Simulation summary

PET-OMat-S (machine-learned potential) predicts that ZrPt7Si5Ge3 [Pm, #6] has a shear modulus (Hill average) of 39.99 GPa, a Young's modulus (Hill average) of 109.7 GPa, a Poisson's ratio (Hill average) of 0.371, a longitudinal speed of sound in a polycrystal of 4.131 km/s, a transverse speed of sound in a polycrystal of 1.869 km/s and an elastic Debye temperature of 246.7 K. PBE+D3(BJ) gives In3Ga3S2Se4 [Cm] (-0.75% biaxial strain in the (001) plane) a volume of 25.4 Å³ per atom. GGA-PBE predicts that TaNbP2 [Pmm2] (Pmm2 order with 12% unlike pairs) has a volume of 15.9 Å³ per atom. GGA-PBE predicts that W2MoO9 [Cmmm, #65] (ε_biax = +1.2% in the (001) plane) has a volume of 15.5 Å³ per atom. r²SCAN gives ZrSi3C2Ge2 [Pm] (remark: doubtful: it includes the strain energy of another functional's geometry) a formation energy of -0.02 eV per atom. GGA-PBE predicts that ZnIn2SnO6 [P-6m2, #187] (pressurized to 1.5 GPa) has a lattice constant a of 3.539 Å, a lattice constant c of 12.00 Å, a density of 6.503 g/cm³, a mean distance to the nearest neighbour of 2.056 Å, a shortest distance from Sn to its first shell of neighbours of 1.986 Å and a longest distance from Sn to its first shell of neighbours of 2.043 Å. PET-OMat-S (machine-learned potential) predicts that TaTiCo6Al4 [Pmm2, #25] (ε_biax = -0.5% in the (001) plane) has an energy relative to the unstrained cell of 0.343 meV/atom and a mean in-plane stress, positive in tension of -0.892 GPa. LDA gives Pb4C3Ge [R3m, #160] a density of states within about 0.2 eV of the Fermi level of 0.187 states/eV per atom. GGA-PBE predicts that TiS [P6_3/mmc, #194] (-1.5% uniaxial strain parallel to [11-20]) has a computed band gap of 0.00 eV. HSE06@PBE gives sellaite (MgF2) (pressurized to 10 GPa) a computed band gap of 9.99 eV. In experiments on MgF2 (P42/mnm) at ambient pressure, the band gap is 12.2 eV. PBE+D3 gives ordered CdBeS1.5Se0.5 [Pmm2, #25] a mean electron effective mass of 0.21 electron masses. PET-OMAD-S (machine-learned potential) gives AlGaAsP [Pmm2] (-1.2% biaxial strain in the (010) plane) an energy relative to the unstrained cell of 2.988 meV/atom and a mean in-plane stress, positive in tension of -1.850 GPa. r²SCAN+D4 gives NaSb [P6_3/mmc, #194] (starting from the NiAs-type structure) a computed band gap of 0.00 eV. In the lab, NaSb (P21/c) shows a band gap of 0.82 eV. PET-MAD-S 1.6+D3(BJ) (machine-learned potential) predicts that YSc2InN4 [I-4m2] has an energy relative to the I4/mmm order of -14.26 meV/atom. GGA-PBEsol predicts that TiSiC2 [P3m1, #156] (ε_biax = +1% in the (0001) plane) has a strain normal to the (0001) plane of -0.631 %. GGA-PBEsol predicts that NaSbF6 [Fm-3m] has a mean electron effective mass of 0.91 electron masses. GGA-PBE predicts that half-Heusler MgNiBi has a density of states within about 0.2 eV of the Fermi level of 0.494 states/eV per atom and a mean Fermi velocity of 6.507 10⁵ m/s. HSE gives Ga2AlN2As [P3m1] a computed band gap of 0.00 eV. revTPSS gives SiIn [I-4m2] a density of states within about 0.2 eV of the Fermi level of 0.469 states/eV per atom and a mean Fermi velocity of 10.45 10⁵ m/s. GGA-PBEsol predicts that Pb4TeSe3 [Pm-3m] (-3.6% uniaxial strain along [111], other dimensions held) has a mean distance to the nearest neighbour of 3.054 Å, a shortest distance from Pb to its first shell of neighbours of 3.054 Å and a longest distance from Pb to its first shell of neighbours of 3.054 Å. r²SCAN+D3(BJ) gives NbOCl3 [P-42_1m, #113] (+3.6% axial strain along [100] at fixed cross-section) (remark: doubtful: the differences between the cells may be largely numerical noise or rounding) a mean electron effective mass of 6.31 electron masses. SevenNet-0 (machine-learned potential) predicts that Rb2MoPAs [Immm, #71] has a bulk modulus of 46 GPa. vdW-DF-cx predicts that W4Mo3 [Fmmm] (-0.5% biaxial strain in the (001) plane) has a density of states within about 0.2 eV of the Fermi level of 0.537 states/eV per atom. GGA-PBE gives a sheet of TiPtSe4 a work function of 5.06 eV.